HSE predicts that orthorhombic Al₂LuN₃ (space group Imm2) has a unit-cell edge length a of 3.250 angstrom, a unit-cell edge length b of 9.936 angstrom, a lattice parameter c of 4.554 angstrom, a density ρ of 6.119 g/cc and an average nearest-neighbor distance of 1.936 angstrom. r2SCAN+D3(BJ) gives monoclinic Pt₂Se₅TeZr (space group Cm) a unit-cell edge length a of 6.361 angstrom, a unit-cell edge length b of 11.09 angstrom, a lattice parameter c of 6.483 angstrom, a density ρ of 7.664 g/cc, an average nearest-neighbor distance of 2.544 angstrom and a β (conventional cell) of 107.9 degrees. r²SCAN gives tetragonal Cd₃Cl₄HgTl₄ (space group I-42m) (ε_biax = +1.2% in the (001) plane) a unit-cell edge length a of 6.240 angstrom, a lattice parameter c of 18.56 angstrom, a density ρ of 6.881 g/cc, an average nearest-neighbor distance of 3.040 angstrom, a shortest Hg–X distance (X in the first shell) of 3.120 angstrom and a longest center-to-vertex distance in the Hg coordination polyhedron of 3.120 angstrom. r²SCAN predicts that orthorhombic N₃ScTi₂ (space group Immm) has a unit-cell edge length a of 3.044 angstrom, a unit-cell edge length b of 4.318 angstrom, a lattice parameter c of 9.146 angstrom, a density ρ of 5.047 g/cc and an average nearest-neighbor distance of 2.133 angstrom.